Computed values

hexagonal LiI, gap: G0W0; G0W0@r2SCAN; theoretical lowest direct QP bandgap (G0W0, before subtracting the exciton binding energy) 6.77 eV